{"formula": "PtGe2", "sg": "Cmce, no. 64", "xc": "DFT (r2SCAN)", "modulus of rigidity [GPa]": 27, "elastic modulus [GPa]": 77}
{"formula": "BiTeO3I", "sg": "P2_1/c, no. 14", "xc": "r2SCAN+D4", "modulus of rigidity [GPa]": 14, "elastic modulus [GPa]": 37}
{"formula": "Cd7P10", "sg": "Fdd2", "xc": "r2SCAN+rVV10", "modulus of rigidity [GPa]": 32, "elastic modulus [GPa]": 82}
{"formula": "BiPd2Rh", "sg": "Pmma, no. 51", "xc": "r2SCAN+rVV10", "modulus of rigidity [GPa]": 40, "elastic modulus [GPa]": 111}
{"formula": "CdEr2S4 spinel", "xc": "r2SCAN+rVV10", "modulus of rigidity [GPa]": 24, "elastic modulus [GPa]": 66}
{"formula": "Zr2TcOs", "sg": "Fm-3m", "xc": "DFT (r2SCAN)", "modulus of rigidity [GPa]": 95, "elastic modulus [GPa]": 246}
{"formula": "ordered HgTe0.5S0.5", "sg": "R3m, no. 160", "xc": "r2SCAN+rVV10", "modulus of rigidity [GPa]": 9, "elastic modulus [GPa]": 24}
{"formula": "Ti2C", "sg": "R-3m, no. 166", "xc": "DFT (r2SCAN)", "modulus of rigidity [GPa]": 69, "elastic modulus [GPa]": 178}
{"formula": "CdAsP", "sg": "Pna21", "xc": "DFT (r2SCAN)", "modulus of rigidity [GPa]": 26, "elastic modulus [GPa]": 67}
{"formula": "Cu2ZnSnTe2Se2", "sg": "P1", "xc": "r2SCAN+rVV10", "modulus of rigidity [GPa]": 25, "elastic modulus [GPa]": 67}
{"formula": "In23Sc8Li", "sg": "P4/mmm, no. 123", "xc": "DFT (r2SCAN)", "modulus of rigidity [GPa]": 33, "elastic modulus [GPa]": 85}
{"formula": "NbGeAs", "sg": "P4/nmm, no. 129", "xc": "DFT (PBEsol)", "modulus of rigidity [GPa]": 93, "elastic modulus [GPa]": 232}
{"formula": "Mn8Ba8O21", "sg": "Pm, no. 6", "xc": "DFT (r2SCAN)", "modulus of rigidity [GPa]": 66, "elastic modulus [GPa]": 163}
{"formula": "TmNiB4", "sg": "Pbam", "xc": "DFT (r2SCAN)", "modulus of rigidity [GPa]": 158, "elastic modulus [GPa]": 380}
{"formula": "Ga3Fe2Mn4", "sg": "P-3m1, no. 164", "xc": "DFT (r2SCAN)", "modulus of rigidity [GPa]": 43, "elastic modulus [GPa]": 113}
{"formula": "SmCrB4", "sg": "Pbam", "xc": "r2SCAN+rVV10", "modulus of rigidity [GPa]": 204, "elastic modulus [GPa]": 458}
{"formula": "VFe2Si", "sg": "Fm-3m, no. 225", "xc": "DFT (r2SCAN)", "modulus of rigidity [GPa]": 132, "elastic modulus [GPa]": 326}
{"formula": "Y4TeS2", "sg": "Cmcm, no. 63", "xc": "DFT (r2SCAN)", "modulus of rigidity [GPa]": 19, "elastic modulus [GPa]": 54}
{"formula": "Mg2CaP2", "sg": "P-3m1, no. 164", "xc": "DFT (r2SCAN)", "modulus of rigidity [GPa]": 46, "elastic modulus [GPa]": 110}
{"formula": "PdFeF6", "sg": "R-3, no. 148", "xc": "r2SCAN+U", "modulus of rigidity [GPa]": 29, "elastic modulus [GPa]": 69}
{"formula": "InAuSr", "sg": "Pnma, no. 62", "xc": "r2SCAN+rVV10", "modulus of rigidity [GPa]": 22, "elastic modulus [GPa]": 60}
{"formula": "CuIrLi", "sg": "C2/m, no. 12", "xc": "DFT (r2SCAN)", "modulus of rigidity [GPa]": 62, "elastic modulus [GPa]": 164}
{"formula": "Hg3TeS2", "sg": "C2, no. 5", "xc": "r2SCAN+rVV10", "modulus of rigidity [GPa]": 13, "elastic modulus [GPa]": 33}
{"formula": "YAsTe3", "sg": "P2_1/m, no. 11", "xc": "r2SCAN+rVV10", "modulus of rigidity [GPa]": 15, "elastic modulus [GPa]": 37}